Calculated properties

Q: What does PBEsol+SOC give for γ-MnS (space group P63mc) (at 2 GPa) (remark: not the ground state)?
A: The calculated band gap is 0.00 eV.